Simulation summary

Task: estimate the SevenNet-l3i5 (machine-learned potential) result for the (0 0 1) facet of Ga3Os [P42/mnm] (13.5 Å thick film).
Answer: surface energy σ 1.0 J m-2